First-principles data

formula; space group; system; method; remark; result
alpha-aluminum(III) oxide; R-3c; C_{Al}–N_{O} complex, charge +1, spin 1/2, about C1 symmetry, nucleus: Al with 5 O at 1.76 to 2.06 Å and 1 N at 2.13 Å, 2.13 Å from the atom with the most spin; HSE; this charge is never the stable one; "e²qQ/h of ²⁷Al -6.44 MHz; quadrupole asymmetry parameter 0.71; Voronoi atomic spin population ρ -0.004 electrons; s-orbital spin population in the atom's PAW sphere -0.001 electrons; p-orbital spin population in the atom's PAW sphere -0.002 electrons; d-orbital spin population in the atom's PAW sphere -0.001 electrons"
wurtzite AlN; P63mc; C on N's site next to a vacancy of N, charge +1, spin 1/2, about Cs symmetry, nucleus: Al with 3 N at 1.84 to 1.90 Å, 3.42 Å from the atom with the most spin; r2SCAN on HSE06 geometries; -; "e²qQ/h of ²⁷Al 20.2 MHz; Voronoi atomic spin population ρ 0.134 electrons"